Computed values

At the LC-ωPBE-D3(BJ)/SMD//B3LYP-D4 with no outer waters level, the aqueous conversion of [La(H2O)9]³⁺ (tricapped trigonal prismatic, singlet) to [La(H2O)8]³⁺ (square antiprismatic, singlet) (any H2O consumed or released counted as liquid water) (remark: not checked against measurements) shows a standard Gibbs energy change at 25 °C of 1.9 kJ/mol.
At the HSE06 (partly with r²SCAN force constants) + T-matrix and Boltzmann transport level, an Au dopant on a Ge site (Au_Ge) in zinc blende GeSi [F-43m] (ordered cell, defect charge -1, defect density 1e20 cm⁻³, scattering by free carriers not included) (remark: the same calculation in r2SCAN missed its lab check on dopants that give free carriers; rough, as its electronic state depends on the k-points; the real, disordered material conducts heat much less well; the force constants are rough) shows an average phonon-defect scattering rate at 0.5 THz of 0.21 ns⁻¹, an average phonon-defect scattering rate at 1 THz of 6.2 ns⁻¹, an average phonon-defect scattering rate at 1.5 THz of 180 ns⁻¹, an average phonon-defect scattering rate at 2 THz of 260 ns⁻¹, an average phonon-defect scattering rate at 3 THz of 100 ns⁻¹ and an average phonon-defect scattering rate at 4 THz of 81 ns⁻¹.
According to r²SCAN with semicore states, an In atom (bonded to 6 O at 2.14 to 2.36 Å) in amorphous mixed oxide of indium, gallium and zinc in the atomic proportions 1:2:1 (undefected host, quenched structure no. 2) (remark: such values missed their lab check, which had only other elements; a learned potential made the glass) has a ¹¹⁵In quadrupolar coupling constant C_Q of 264 MHz.
At the RPBE ΔSCF on r²SCAN+rVV10 geometries level, a surface Ru atom (bonded to 6 Al and 4 Ru, and to 2 Cl of the adsorbate; 0.2 Å above the adsorbate-free surface's top heavy atom) beside reacted SOCl2 (split into OS (on Al and Ru) and 2 × Cl (on Al and Ru)) on clean RuAl(110) (at a coverage of 1.00/nm²) (remark: its lab check passed, but had no case like this; other products may be lower) shows a ΔEB(Ru 3d5/2) relative to the substrate line of 0.15 eV.
According to RPBE//rev-vdW-DF2, the reaction cyclo[C(CH3)CH2CH2CH2CH2CH]* → cyclo[C(CH3)CH2CH2CH2CHCH]* + H* on Mo(110) has an apparent activation energy relative to the gas-phase reactant of 0.40 eV.
At the PBEsol + Boltzmann transport with a constant mean free path level, alpha-magnesium (cell and coordinates from the r²SCAN meta-GGA) (remark: the same calculation in r2SCAN missed its lab check) shows a 295 K Hall concentration (unsigned, from the mean Hall coefficient) of 19.3 ×10²² cm⁻³ and a μH(295 K) per nm of mean free path of 0.343 cm² V⁻¹ s⁻¹.
According to transition-state theory on rev-vdW-DF2//r²SCAN+rVV10, the reaction N-BCl2* + NH3 + NH3 → N-BCl(NH2)* + NH3·HCl (co-reactant's ligand exchange; following N-H* + BCl3 → N-BCl2* + HCl; the grafted B is bonded to one NH of the surface) on β-Si3N4(0001) with 6.0 NH2 and 6.0 NH per nm² (1.50 nm² cell) (remark: r2SCAN+rVV10 missed its lab check on barriers; the products lie above the transition state) has a log10 of the rate coefficient in s⁻¹ for crossing the barrier out of the adsorbed state at 100 °C of 8.7, a log10 of the rate coefficient in s⁻¹ for crossing the barrier out of the adsorbed state at 200 °C of 9.6, a log10 of the rate coefficient in s⁻¹ for crossing the barrier out of the adsorbed state at 300 °C of 10.1 and a log10 of the rate coefficient in s⁻¹ for crossing the barrier out of the adsorbed state at 400 °C of 10.5.
According to hybrid DFT (HSE06), a Hf dopant on a Pb site (Hf_Pb) in Pb2ZrTiO6 (PZT 50/50) [R3m] (Wyckoff 3a site, 9-fold coordinated by O, mean neighbour distance 2.77 Å) (remark: a lower state may be missing) has an emission linewidth at 300 K for hole capture by the +1 charge state of 0.67 eV.
According to B2GP-PLYP-D3(BJ)//ωB97X-D3(BJ), the gas-phase dissociation In(CH2tBu)Cl2 → In(CH2tBu)Cl + Cl (remark: not checked against measurements) has a bond dissociation energy D_0 of 3.89 eV.
At the B3LYP-D4/C-PCM level, the fourth transition state in the aqueous cleavage of the Si-N bond of Si(NH2)F2-N(SiH3)2 (a cluster model of silicon nitride) by OH⁻ (3 further explicit waters, etchant at 1 mol/L, associative path; at this point: H transfer) shows a d(Si–N) for the bond to the leaving group of 1.998 Å and an imaginary frequency magnitude of 700 cm⁻¹.
According to PBE0-D3(BJ)//ωB97X-D3(BJ), the reaction MnF(g) + e⁻ → Mn⁺(g) + F⁻(g) + e⁻ (remark: not checked against measurements) has a 0 K thermochemical threshold energy of 8.64 eV.
At the ωB97X-D3(BJ) level, the transition state of the gas-phase insertion MoH2Cp2 + SiF2 → MoH(SiHF2)Cp2 (on the singlet potential energy surface) shows an imaginary frequency magnitude of 429 cm⁻¹, an additional inter-reactant H–Si bond distance of 1.80 Å, a Mayer bond order for the additional inter-reactant H-Si bond of 0.35 and a Hirshfeld fragment charge (first reactant) of 0.09 e.
According to hybrid DFT (HSE06), a Si dangling bond (backed by three Si) near the interface of SiO2 on Si(001) under 1.5% biaxial compression (0.9 Å into the Si from interface 2) (remark: one site in one model; this method missed its lab check) has an isotropic 29Si hyperfine splitting constant of the atom bearing the most spin density, in the 0 charge state of -305.5 MHz.
According to LAK on r²SCAN geometries, an O atom (bonded to 1 Ga and 3 Zn at 1.83 to 2.19 Å) in amorphous mixed oxide of indium, gallium and zinc in the atomic proportions 4:1:1 (undefected host, quenched structure no. 1) (remark: such values missed their lab check; a learned potential made the glass) has a ¹⁷O quadrupolar coupling constant C_Q of -1.28 MHz.
At the r²SCAN+rVV10 with HSE06 band edges level, the C interstitial (C_i) in tellurobismuthite (bismuth telluride) (under the most favourable growth conditions for the dopant, Δμ_C = 0 eV relative to the elemental phase) (remark: a lower state may be missing; not checked against measurements) shows an E_form at the VBM (q = +4) of 3.60 eV, an E_form at the VBM (q = +3) of 3.71 eV, an E_form at the VBM (q = +2) of 3.86 eV, an E_form at the VBM (q = +1) of 4.44 eV, an E_form at the VBM (q = 0) of 4.86 eV and an E_form at the VBM (q = -1) of 4.99 eV.
At the RPBE on rescaled rev-vdW-DF2 geometries level, the S_Ti defect 1.0 Å beneath the Si-terminated (111) surface of C54-TiSi2 (unit cell with a < b < c, S leaves the site during geometry optimization) (remark: the same calculation in rev-vdW-DF2 missed its lab check on pure metals; the clean surface is partly reconstructed; metastable, as the impurity lies lower away from the site) shows a reaction energy for substituting S for Ti, consuming H2S(g) and releasing H2(g) and Ti(s) of 1.67 eV and an impurity segregation energy, E(this site) − E(same site type 4.7 Å deep) of -2.54 eV.
According to LAK + Boltzmann transport with a constant mean free path, WAl12 [Im-3] (r2SCAN structure) (remark: the same calculation in r2SCAN missed its lab check) has a 295 K ordinary Hall coeff. (low field, − for electrons, + for holes) of -5.68 ×10⁻¹⁰ m³/C.
At the LDA on r²SCAN+rVV10 geometries level, an isolated slab with 3 metal-atom layers built from bulk ferroelectric Pca21 Hf0.5Zr0.5O2 in the (011) orientation (bulk P ∥ c, alternating Hf/Zr planes, unpassivated, faces labeled by P as cut) (remark: not checked against measurements) shows an energy of the parent bulk crystal relative to the bulk monoclinic (P21/c) phase of 43.3 meV per cation.
At the PBE0-D3(BJ)/SMD//B3LYP-D4 level, the aqueous reaction CH3C(O)OOH + H10OSi5 (SMILES O[SiH]1[SiH2][SiH2][SiH2][SiH2]1) → CH3COOH + H10O2Si5 (SMILES O[SiH]1O[SiH2][SiH2][SiH2][SiH2]1) (undissociated molecules at 1 mol/L in pure water, no explicit solvent) (remark: checked against only a few measurements) shows a change in Gibbs energy on reaction at 25 °C of -498.8 kJ/mol.
At the r²SCAN ΔSCF on r²SCAN+rVV10 geometries level, a C atom (bonded to 3 H and C; one of 3 alike) of gaseous tert-butanol (tBuOH) (free gas-phase molecule) shows a C 1s XPS binding energy on the vacuum scale with single-line experimental calibration of 290.52 eV, a C 1s BE shift from C with 4 bonded H neighbors in CH4 vapor of -0.32 eV, an initial-state contribution to the C 1s core-level shift relative to C bonded to 4 H in gas-phase CH4 of 0.29 eV and a C 1s final-state shift (screening part only) vs. C bonded to 4 H in CH4(g) of -0.61 eV.
According to r²SCAN+rVV10, an isolated slab with 8 metal-atom layers built from bulk ferroelectric Pca21 HfO2 in the (011) orientation (polar c axis, +3% in-plane biaxial strain, unpassivated, face labels refer to the polarization before relaxation) (remark: not checked against measurements) has a tension-positive in-plane stress of the strain-matched bulk in the direction of the 5.38 Å cell edge of 10.92 GPa, a σyy of the identically strained bulk (in-plane y ⊥ 5.38 Å lattice vector, tensile > 0) of 9.84 GPa and a magnitude of the in-plane shear stress along the 5.38 Å cell edge in the bulk crystal at the same strain of 0.01 GPa.
According to transition-state theory on optB88-vdW//r²SCAN+rVV10, the reaction [C4H10O3P]H* + Hf(NMe2)4 → [C4H10O3P]Hf(NMe2)3* + HNMe2 (Hf(NMe2)4 = tetrakis(dimethylamido)hafnium) at a full inhibitor layer of butylphosphonic acid (bound by BuPO3H2 + OH* → PC4H10O3* + H2O; 3.4 per nm²) on amorphous TiO2 with 4.1 OH per nm² (1.46 nm² cell, gas at 10 Pa) (remark: not checked against measurements; from a constrained structure, not a true saddle; one patch of a glass that a learned potential made; the separated products may be too high; with estimated vibrations) has a common logarithm of the net per-site reaction rate in s⁻¹ at 150 °C, competition from other reactions ignored of 4.1, a common logarithm of the net per-site reaction rate in s⁻¹ at 250 °C, competition from other reactions ignored of 4.1 and a common logarithm of the net per-site reaction rate in s⁻¹ at 350 °C, competition from other reactions ignored of 4.0.
At the a collision-limit estimate on PBE0-D3(BJ) level, the gas-phase reaction B(NH2)3 → B(NH2)2 + NH2 (remark: not checked against measurements) shows a log10 k∞ (s⁻¹), upper bound, 200 °C of -37.8, a log10 k∞ (s⁻¹), upper bound, 300 °C of -28.1 and a log10 k∞ (s⁻¹), upper bound, 400 °C of -21.2.
According to r²SCAN+rVV10, the etch step *TaOF2 + *F → TaOF3(g) (the Ta is an adatom, and takes F from the terrace) on Ta(110) with 0.8×10¹⁴ F/cm² on its terrace (1.23 nm² slab cell) (remark: not checked against measurements) has a reaction energy to the separated products of 4.07 eV, a surface reaction energy before product desorption of 0.48 eV and an E_des of the gaseous product of 3.58 eV.